Computed values

r²SCAN+rVV10 predicts that Sn(NMe2)4 adsorbed on bare rutile TiO2(110) (non-dissociative adsorption, θ = 0.87 nm⁻²) (remark: at best metastable, as a reacted form is lower in r2SCAN+rVV10) has a closest bonding distance of adsorbate N to surface Ti of 2.37 Å, a largest Δd(Sn-N) on adsorption of 0.126 Å, a largest Δd(C-N) on adsorption of 0.032 Å and a largest Δd(C-H) on adsorption of -0.011 Å.
PBEsol ΔSCF on r²SCAN geometries gives Y on Zr's site next to interstitial H in HfZrO4 in Pc (polar orthorhombic phase, Hf and Zr in alternate (001) planes, charge -2, atom: O with 2 Hf at 2.06 to 2.32 Å, 1 Zr at 2.21 Å, 1 Y at 2.22 Å and 3 O at 2.41 to 2.59 Å, 2.2 Å from the defect) (remark: such values missed their lab check) an O 1s binding energy shift with respect to the corresponding site in the pristine bulk of -0.40 eV and an O 1s binding energy minus its site-averaged value in the defect-free lattice of -0.63 eV.
r²SCAN+rVV10 predicts that the reaction W(CO)6 → W(CO)5* + CO* (dissociative adsorption) on clean cobalt (0001) surface (lateral cell area of 0.84 nm²) (remark: not checked against measurements) has an adsorption energy of the reactant before it reacts (negative values mean binding) of -2.64 eV, a product energy referenced to the separated reactants of -2.85 eV and an energy of reaction from isolated reactants to product, at the best site identified of -3.01 eV.
DFT-r2SCAN predicts that a Ga atom (bonded to 4 O; to 5 O without the defect; 3.31 Å from the defect) at an O vacancy with two H 3.9 and 4.1 Å away (charge 0; as two H on metals; the missing O was bonded to 3 Ga; the metals nearest to the vacant site are Ga at 2.1 Å, Ga at 2.1 Å, Ga at 2.8 Å, Ga at 2.9 Å and Ga at 2.9 Å) in amorphous ternary oxide containing indium and gallium in a mole ratio of 1 to 5 (remark: not checked against measurements; a learned potential made the glass; includes a lasting rearrangement of the glass; with the core hole its sign may differ) has an initial-state Ga 1s binding energy relative to the average for gallium in the defect-free film of -0.18 eV and a ΔE_B(Ga 1s, initial state) with respect to the same site in the defect-free cell of 0.10 eV.